compound  space group  system  theory  lowest ω<sub>opt</sub>(Γ) (< 0 if imaginary) [cm⁻¹]
AuAgCd2  Fm-3m  on the lattice of AuAgZn2  GGA-PBE  131.0
RhO<sub>2</sub>  -  isolated sheet, -2% biaxial strain in its plane  PET-OMat-S (machine-learned potential)  476.3